Simulation summary

The metal atom (of those within 4 Å) whose 1s level changes most at an O vacancy (charge +2) in amorphous InGaZnO4 was studied in r²SCAN (remark: such values missed their lab check; a learned potential made the glass; some sites include a lasting rearrangement of the glass), where its arithmetic mean of the unsigned ⁶⁷Zn quadrupole couplings C_Q (eQV_zz/h) at 32 such zinc sites equals 35.8 MHz, its lowest absolute value of C_Q(⁶⁷Zn) across 32 Zn-occupied sites equals 11.1 MHz, its max abs(C_Q) of ⁶⁷Zn over 32 sites where the atom is Zn equals 58.4 MHz, its 1σ width of the distribution of zinc-67 quadrupolar coupling (C_Q) magnitudes over 32 Zn sites equals 14.4 MHz, its size of the quadrupole coupling C_Q of ⁶⁷Zn (mean over the 12 sites where it's bonded to 3 O) equals 50.0 MHz and its size of the quadrupole coupling C_Q of ⁶⁷Zn (mean over the 20 sites where it's bonded to 4 O) equals 27.3 MHz.